Compound  System  Theory  Remark  Result
splitting of SiH2CH3* into CH3* and SiH2* on the (010) face of NiSi terminated by nickel and silicon (b the shortest axis, c the longest)  -  rev-vdW-DF2  this method missed its lab check; a bond is so stretched that an adsorbate may be little more than its pieces  forward barrier Ea,fwd, referenced to the adsorbed reactant 0.82 eV
CH2NH* → CHNH* + H* on Al/Cu-terminated η2-CuAl(001) (axes b < c < a)  -  optB88-vdW//rev-vdW-DF2  the same calculation in rev-vdW-DF2 missed its lab check  forward barrier Ea,fwd, referenced to the adsorbed reactant 0.70 eV; ETS − E(gas-phase reactant) -1.59 eV
AlCl3I* → AlCl2I* + Cl* step on a θ-CuAl2(101) slab with mixed Al/Cu termination  -  RPBE//rev-vdW-DF2  -  forward barrier Ea,fwd, referenced to the adsorbed reactant 0.00 eV
reaction Ru(EtCp)2* → Ru(EtCp)* + (EtCp)* on Ru(0001) precovered with 3.8 CO per nm²  1.59 nm² cell  rev-vdW-DF2  this method missed its lab check on clean surfaces' barriers; the saddle is mainly another motion than the bond's breaking  forward barrier Ea,fwd, referenced to the adsorbed reactant 1.27 eV
reaction Ir(C2H4)2(Cp)* → Ir(C2H4)(Cp)* + C2H4* on Ir(211) precovered with 5.5 H per nm²  1.82 nm² cell  optB88-vdW//rev-vdW-DF2  the same calculation in rev-vdW-DF2 missed its lab check on clean surfaces' barriers; an adsorbate's ring lies on the surface, and has nearly left its metal  forward barrier Ea,fwd, referenced to the adsorbed reactant 0.38 eV
AlH3Cl* → AlH3* + Cl* step on Al-terminated D0₂₃-ZrAl3(110)  -  optB88-vdW//rev-vdW-DF2  the same calculation in rev-vdW-DF2 missed its lab check  forward barrier Ea,fwd, referenced to the adsorbed reactant 0.15 eV
CH2CHCH2* → CH2CCH2* + H* step on Si-terminated NiSi2(111) at a CH3 precoverage of 5.2 nm⁻²  1.15 nm² cell  r2SCAN+rVV10//rev-vdW-DF2  the same calculation in rev-vdW-DF2 missed its lab check on clean surfaces' barriers  forward barrier Ea,fwd, referenced to the adsorbed reactant 1.17 eV; reverse barrier height, Eb,rev, from products at infinite separation on the surface 1.09 eV; transition-state destabilization relative to the clean surface, both energies referenced to the gas (positive = less stable) 0.45 eV
SiBr3N(CH3)2* → N(CH3)2* + SiBr3* on the Si-terminated HfSi(210) surface (b < c < a)  -  r2SCAN+rVV10//rev-vdW-DF2  the same calculation in rev-vdW-DF2 missed its lab check; the path may rise further; a lower path, on which other bonds change too, may exist; only an estimate, as no saddle converged  forward barrier Ea,fwd, referenced to the adsorbed reactant 0.47 eV; ETS − E(gas-phase reactant) -0.68 eV
the reaction CH3CH2CHC* → CH3CHCHC* + H* on Al/Ru-terminated RuAl(110)  -  rev-vdW-DF2  this method missed its lab check  forward barrier Ea,fwd, referenced to the adsorbed reactant 0.62 eV
reaction TiCpCl3* → TiCl3* + (Cp)* on Si-terminated C54-TiSi2(111) precovered with 7.3 CH3 per nm²  1.36 nm² cell  optB88-vdW//rev-vdW-DF2  the same calculation in rev-vdW-DF2 missed its lab check on clean surfaces' barriers; the surface itself rearranges; the layer rearranges into a lower form than its reference; counts from the reactant's rearranged layer; the top may be too high, as its layer is in a higher form than the reactant's; may include a further rebuilding of the surface; only an estimate, as no saddle converged  forward barrier Ea,fwd, referenced to the adsorbed reactant 3.17 eV
decomposition of surface-bound CH2NH to surface-bound CH2 and NH on aluminum-terminated Ni2Al3(10-11)  -  optB88-vdW//rev-vdW-DF2  the same calculation in rev-vdW-DF2 missed its lab check  forward barrier Ea,fwd, referenced to the adsorbed reactant 1.33 eV; ETS − E(gas-phase reactant) -1.35 eV
HCOOH(a) → CHOH(a) + O(a) on the Mo(110) surface with a preadsorbed oxygen density of 6.2 atoms/nm²  1.12 nm² cell  optB88-vdW//rev-vdW-DF2  the same calculation in rev-vdW-DF2 missed its lab check on clean surfaces' barriers; the barrier may be too high, as the path starts above the reactants' lowest state  forward barrier Ea,fwd, referenced to the adsorbed reactant 0.43 eV
the reaction CH2CHCC* → CHCHCC* + H* on Rh(100)  -  r2SCAN+rVV10//rev-vdW-DF2  the same calculation in rev-vdW-DF2 missed its lab check  forward barrier Ea,fwd, referenced to the adsorbed reactant 0.38 eV
reaction H2* → 2 H* on Al-terminated γ-TiAl(110) precovered with 4.4 N(CH3)2 per nm²  1.37 nm² cell  r2SCAN+rVV10//rev-vdW-DF2  the same calculation in rev-vdW-DF2 missed its lab check on clean surfaces' barriers; the saddle is mainly another motion than the bond's breaking; the slab's lower magnetic state isn't used  forward barrier Ea,fwd, referenced to the adsorbed reactant 0.58 eV; reverse barrier height, Eb,rev, from products at infinite separation on the surface 2.30 eV; ETS − E(gas-phase reactant) 0.51 eV
SiBrN(CH3)2* → SiN(CH3)2* + Br* on Si-terminated ZrSi2(021) (c < a < b)  -  optB88-vdW//rev-vdW-DF2  the same calculation in rev-vdW-DF2 missed its lab check; the barrier may be too low, as DFT didn't follow the whole path  forward barrier Ea,fwd, referenced to the adsorbed reactant 0.15 eV
reaction SiH3CH3* → CH3* + SiH3* on Ru/Si-terminated CsCl-type RuSi(110) precovered with 3.1 PF3 per nm²  0.97 nm² cell  r2SCAN+rVV10//rev-vdW-DF2  the same calculation in rev-vdW-DF2 missed its lab check on clean surfaces' barriers; it may split as it lands; the surface itself rearranges  forward barrier Ea,fwd, referenced to the adsorbed reactant 1.18 eV
cleavage of hydrogen from surface-bound CHNH, with HCN and H both staying adsorbed, on NiAl(100) terminated by aluminum  -  RPBE//rev-vdW-DF2  -  forward barrier Ea,fwd, referenced to the adsorbed reactant 2.05 eV
the reaction SiCl4* → SiCl3* + Cl* on Si-terminated CoSi2(111) precovered with 3.4 (EtCp) per nm²  1.49 nm² cell  rev-vdW-DF2  this method missed its lab check on clean surfaces' barriers; the layer has a lower arrangement that the search missed; the barrier may be too low, as DFT didn't follow the whole path  forward barrier Ea,fwd, referenced to the adsorbed reactant 1.63 eV; ETS − E(gas-phase reactant) 1.26 eV
the reaction CH3CH* → CH3C* + H* on Hf/N-terminated HfN(100)  -  r2SCAN+rVV10//rev-vdW-DF2  the same calculation in rev-vdW-DF2 missed its lab check  forward barrier Ea,fwd, referenced to the adsorbed reactant 1.51 eV
reaction OH* → H* + O* on Al/Rh-terminated RhAl(110) precovered with 5.9 Al(CH3) per nm²  1.01 nm² cell  RPBE//rev-vdW-DF2  the surface itself rearranges; the layer rearranges into a higher form than its reference, and a lower one may exist; only an estimate, as no saddle converged  forward barrier Ea,fwd, referenced to the adsorbed reactant 1.99 eV
elementary step NiCl2(ads) → NiCl(ads) + Cl(ads) on CH3-precovered (7.6 nm⁻²) δ-Ni2Si(100) with Ni termination, indexed in the b < a < c setting  1.05 nm² cell  r2SCAN+rVV10//rev-vdW-DF2  the same calculation in rev-vdW-DF2 missed its lab check on clean surfaces' barriers; the saddle has no imaginary mode on a rigid slab; the layer rearranges into a higher form than its reference, and a lower one may exist; the search may have missed a lower arrangement of the layer  forward barrier Ea,fwd, referenced to the adsorbed reactant 0.26 eV; ETS − E(gas-phase reactant) -1.07 eV; transition-state destabilization relative to the clean surface, both energies referenced to the gas (positive = less stable) 2.40 eV
reaction Al(CH3)2Cl* → Al(CH3)Cl* + CH3* on Al/Sc-terminated Al3Sc(111) precovered with 2.5 Me-amd per nm²  2.03 nm² cell, Me-amd: N,N'-dimethylacetamidinate  optB88-vdW//rev-vdW-DF2  the same calculation in rev-vdW-DF2 missed its lab check on clean surfaces' barriers; the layer rearranges into a higher form than its reference, and a lower one may exist  forward barrier Ea,fwd, referenced to the adsorbed reactant 0.77 eV; ETS − E(gas-phase reactant) -0.59 eV
NO_ads → N_ads + O_ads on Ti5Si3(0001), Si/Ti-terminated  -  rev-vdW-DF2  this method missed its lab check; the program warned about an electronic state  forward barrier Ea,fwd, referenced to the adsorbed reactant 0.21 eV
Pt(111): cyclo[CH2CH2CHCHCH2CHCHCH]* → cyclo[CCHCH2CH2CHCHCH2CH]* + H*  -  r2SCAN+rVV10//rev-vdW-DF2  the same calculation in rev-vdW-DF2 missed its lab check  forward barrier Ea,fwd, referenced to the adsorbed reactant 0.60 eV